First-principles data

8H hexagonal perovskite Ba₂CrTaO₆ | r2SCAN+U | density: 7.43 g/cm³ | energy above competing phases: -68 meV/atom
K2SnTe2 (Cmc21) | r2SCAN+rVV10 | density: 3.95 g/cm³ | energy above competing phases: 48 meV/atom | cohesive energy: 2.92 eV/atom
Ba2GdWO6 (Fm-3m) | DFT-r2SCAN | density: 7.79 g/cm³ | energy above competing phases: 23 meV/atom | cohesive energy: 6.39 eV/atom | states at Fermi level: 0.22 per eV per atom
rhombohedral Sr₆BiAl(BO₃)₆ (R3̄) | DFT-r2SCAN | density: 4.68 g/cm³ | energy above competing phases: -11 meV/atom | cohesive energy: 6.21 eV/atom
monoclinic Ag₂Al₂Te₃Se (C2) | r2SCAN+rVV10 | density: 5.30 g/cm³ | energy above competing phases: 15 meV/atom | cohesive energy: 3.47 eV/atom
epsilon-Ag₃Sn (Pmmn) | DFT-r2SCAN | density: 9.74 g/cm³ | energy above competing phases: 19 meV/atom | cohesive energy: 2.94 eV/atom | states at Fermi level: 0.26 per eV per atom; vs measured: density 9.83 g/cm³ (aged filings)
hexagonal Ca₃CrS₅ (P6₃/mcm) | DFT-r2SCAN | density: 3.13 g/cm³ | energy above competing phases: 168 meV/atom | cohesive energy: 4.48 eV/atom | states at Fermi level: 0.06 per eV per atom
ZnAlSbTe (R3m) | r2SCAN+rVV10 | density: 4.94 g/cm³ | energy above competing phases: 9 meV/atom | cohesive energy: 3.04 eV/atom